Computed values

Cd3Cr9AsS15 (Pm); r2SCAN meta-GGA; density 4.20 g/cm³; energy above competing phases 40 meV/atom; cohesive energy 3.86 eV/atom
Co₆RhPt (Fm3̄m, #225); r2SCAN meta-GGA; density 11.22 g/cm³; energy above competing phases 28 meV/atom; cohesive energy 4.97 eV/atom; states at Fermi level 0.69 per eV per atom
MgGa2GeO6 (R3); r2SCAN meta-GGA; density 5.76 g/cm³; energy above competing phases 47 meV/atom; cohesive energy 5.00 eV/atom
Y2MoO7 (P-1); r2SCAN+rVV10; density 4.83 g/cm³; energy above competing phases 53 meV/atom; cohesive energy 6.35 eV/atom
Lu₃Ni₃Bi₄ (I4̄3d, #220); r2SCAN meta-GGA; density 11.65 g/cm³; energy above competing phases 107 meV/atom; cohesive energy 4.12 eV/atom; states at Fermi level 0.47 per eV per atom
SrLa₄Ge₂BiO (I4/mcm, #140); r2SCAN meta-GGA; density 6.30 g/cm³; energy above competing phases 23 meV/atom; cohesive energy 4.86 eV/atom; states at Fermi level 0.48 per eV per atom
FePd₂ZnP (P4/nmm, #129); r2SCAN meta-GGA; density 8.64 g/cm³; energy above competing phases 78 meV/atom; cohesive energy 3.97 eV/atom; states at Fermi level 0.44 per eV per atom
BiSc₂F₃ (P1̄, #2); r2SCAN+rVV10; density 5.83 g/cm³; energy above competing phases 57 meV/atom; cohesive energy 5.36 eV/atom; states at Fermi level 0.06 per eV per atom
Al₂WO₅ (P4/mmm, #123); r2SCAN meta-GGA; density 5.91 g/cm³; energy above competing phases 222 meV/atom; cohesive energy 6.31 eV/atom
Be₄As₂Te (P4₂/nmc, #137); r2SCAN+rVV10; density 4.42 g/cm³; energy above competing phases 33 meV/atom; cohesive energy 3.69 eV/atom
AgMnSbO4F2 (P-1); r2SCAN+U+rVV10; density 6.15 g/cm³; energy above competing phases -4 meV/atom
InNbO₃ (R3̄, #148); r2SCAN meta-GGA; density 4.80 g/cm³; energy above competing phases 61 meV/atom; cohesive energy 5.76 eV/atom
NaLi₄Sc₆Cr₃O₆(CO₃)₁₀ (P1, #1); r2SCAN meta-GGA; density 3.15 g/cm³; energy above competing phases 18 meV/atom; cohesive energy 6.00 eV/atom
AgAs₂P (I4̄2d, #122); r2SCAN+rVV10; density 5.37 g/cm³; energy above competing phases 173 meV/atom; cohesive energy 3.05 eV/atom
K₂C₂N₈·2H₂O (P2₁/c, #14); r2SCAN+rVV10; density 2.03 g/cm³; energy above competing phases 174 meV/atom; cohesive energy 4.40 eV/atom
Cu2NiO2 (C2/c); r2SCAN+U; density 5.77 g/cm³; energy above competing phases 168 meV/atom
V2GaSn (Cmmm); r2SCAN meta-GGA; density 6.23 g/cm³; energy above competing phases 65 meV/atom; cohesive energy 4.01 eV/atom; states at Fermi level 0.21 per eV per atom
Ti₃CrC (P2₁/m, #11); r2SCAN meta-GGA; density 4.92 g/cm³; cohesive energy 5.43 eV/atom; states at Fermi level 0.636 per eV per atom
MnTiIrO6 (Pc); r2SCAN+U; density 7.09 g/cm³; energy above competing phases 16 meV/atom; states at Fermi level 0.22 per eV per atom
BaSeS₂ (P4̄2₁m, #113); r2SCAN+rVV10; density 4.58 g/cm³; energy above competing phases -9 meV/atom; cohesive energy 4.08 eV/atom
La₁₂Cu₅AlSi₃Se₉S₁₉ (P1, #1); rev-vdW-DF2; density 5.05 g/cm³; energy above competing phases 17 meV/atom
U₂TiC₂ (C2, #5); r2SCAN meta-GGA; density 13.33 g/cm³; cohesive energy 6.63 eV/atom; states at Fermi level 0.843 per eV per atom
Ni₂InAlO₅ (P1̄, #2); r2SCAN+U; density 5.90 g/cm³; energy above competing phases 43 meV/atom
Ac₄NiMn₃O₁₂ (I4₁/a, #88); r2SCAN+U; density 8.88 g/cm³; energy above competing phases 0 meV/atom; states at Fermi level 0.04 per eV per atom